[scalar-relativistic r2SCAN] isolated neutral C–Au atom pair, lowest electronic state found: energy spacing of the two most stable electronic configurations identified at an interatomic distance of 0.45 Å = 0.70 eV, energy spacing of the two most stable electronic configurations identified at an interatomic distance of 0.5 Å = 0.27 eV, energy spacing of the two most stable electronic configurations identified at an interatomic distance of 0.6 Å = 0.62 eV
[PBEsol on rescaled r2SCAN geometries] CoAl (Pm-3m), O trapped at a vacancy of Al, O next to 1 Co and 4 Al, one Co atom moved from its own site to a site of Al, including the vacancy's formation, O taken from O2 gas, removed Al referred to the pure element (remark: not checked against measurements; run without spin, though r2SCAN would give the crystal moments; run without spin, though it lies lower with spin): solution energy E_sol excluding zero-point energy = 1.08 eV, energy of solution corrected for zero-point vibrations using r2SCAN frequencies = 1.10 eV
[r2SCAN+rVV10] Al on Au(100) in pseudomorphic registry: ε_∥ vs. own fcc (100) (+ tensile, − compressive) = 2.8 %
[transition-state theory on optB88-vdW//r2SCAN+rVV10] OH-terminated amorphous SiO2 (4.1 OH nm⁻²), reaction O-H* + Ge2H6 → O-GeH2(GeH3)* + H2, 1.45 nm² cell, gas at 10 Pa (remark: not checked against measurements; one patch of a glass that a learned potential made; the slab has a lower form): log10 of the desorption rate constant of the gaseous product in s⁻¹ at 250 °C = 12.5
[LAK on r2SCAN geometries] amorphous In-Ga-O with In:Ga = 3:1, O atom (bonded to 3 Ga; 3.65 Å from the defect) at an O vacancy holding two H (charge 0; as two H on metals; the missing O was bonded to 2 In and 2 Ga; nearest metals Ga at 2.1 Å, In at 2.1 Å, Ga at 2.2 Å, In at 2.5 Å and Ga at 3.3 Å) (remark: such values missed their lab check; a learned potential made the glass): ¹⁷O NMR quadrupolar coupling parameter C_Q = 3.09 MHz
[RPBE ΔSCF on r2SCAN+rVV10 geometries] clean RuAl(110), surface Al atom (bonded to 6 Ru and 3 Al, and to F of the adsorbate; level with the adsorbate-free surface's top heavy atom) beside reacted MoF6 (split into F5Mo (on Al and Ru) and F (on Al and Ru)), coverage 1.00 per nm² (remark: its lab check passed, but had no case like this; its calibration, in a metal, may not carry over; other products may be lower): Al 2p3/2 core-level binding energy relative to E_F (calibrated against one experimental peak) = 72.34 eV
[transition-state theory on r2SCAN-D4//PBE0-D3(BJ)] gas-phase reaction InH2(nPr) → InH3 + propene (remark: not checked against measurements): decadic logarithm of k∞ in s⁻¹ at a temperature of 200 °C = -0.6, decadic logarithm of k∞ in s⁻¹ at a temperature of 300 °C = 1.7, decadic logarithm of k∞ in s⁻¹ at a temperature of 400 °C = 3.4
[PBEsol on HSE06 geometries] AlN, V(N)–O(N), charge -1, spin 1/2, about Cs symmetry, nucleus: Al with 4 N at 1.88 to 1.91 Å, 3.44 Å from the atom with the most spin, mean of 2 alike (remark: the isotropic part lacks core polarization): a_iso(²⁷Al) = 18.3 MHz, ²⁷Al anisotropic hyperfine constant b (A∥ = a + 2b) = 1.16 MHz
[r²SCAN] amorphous oxide with a metal composition of In:Ga:Zn = 4:2:3, Zn atom (bonded to 4 O at 1.89 to 2.07 Å), defect-free, quenched sample 3 (remark: such values missed their lab check; a learned potential made the glass): C_Q(⁶⁷Zn) = -21.7 MHz, EFG tensor asymmetry = 0.85
[r2SCAN+rVV10] initially bare monoclinic HfO2(-111), after replacing 0.8 O per nm² by 2 F each, reaction O(surface) + F2(g) → 2 F(surface) + 1/2 O2(g), 1.31 nm² cell (remark: not checked against measurements): mean differential reaction energy over the range from zero to this coverage = -5.84 eV
[detailed balance with unit sticking on r2SCAN+rVV10//rev-vdW-DF2] TiI4 on the mixed silicon/titanium-terminated Ti5Si3 (0001) surface (remark: the same calculation in rev-vdW-DF2 missed its lab check on binding energies; run without spin, with rev-vdW-DF2's change with spin added; the program warned about an electronic state; some starts fell apart, so it may be short-lived): log10 of the desorption rate constant in s⁻¹ at 200 °C = -21.4, log10 of the desorption rate constant in s⁻¹ at 300 °C = -14.7, log10 of the desorption rate constant in s⁻¹ at 400 °C = -10.0
[RPBE on rescaled rev-vdW-DF2 geometries] substitutional B on one Si site 4.5 Å below the Si-terminated CoSi2(111) surface (remark: the same calculation in rev-vdW-DF2 missed its lab check on pure metals; the thin clean slab is slightly more stable with its upper planes slid; a whole plane shifted sideways, so it may depend on the slab's size): substitution energy of B for Si (B referenced to gas-phase BH3 minus 3/2 H2, Si to solid Si) = 0.57 eV
[r²SCAN] tetragonal MoSi2 (I4/mmm), substrate-free layer, 0.78 nm thick, parallel to the (001) plane, 6 atomic layers, both faces Si-terminated and cut 1.29 Å above the next Mo layer, with 9.7 H atoms/nm² adsorbed in an ordered layer on the top face (remark: this method missed its lab check on elements' work functions): average work function of the top and bottom surfaces = 4.66 eV
[optB88-vdW//rev-vdW-DF2] splitting of Ti(CH3)I3* into TiI3* and CH3* on the Al3Ti(110) surface with aluminum as the outermost layer (remark: the same calculation in rev-vdW-DF2 missed its lab check): activation barrier relative to the adsorbed reactant = 0.37 eV
[B2GP-PLYP-D3(BJ)//ωB97X-D3(BJ)] the gas-phase dissociative electron attachment e⁻ + GeI2 → GeI⁻ + I (remark: not checked against measurements): 0 K thermochemical limit for the reaction = 1.28 eV
[PBEsol] B impurity at the bcc W Σ9 (114)[1-10] symmetric tilt GB, 1.17 solute atoms per nm² (remark: the same calculation in r2SCAN missed its lab check): min. E_seg, E(most stable segregation site) − E(most stable site in bulk W) = -4.15 eV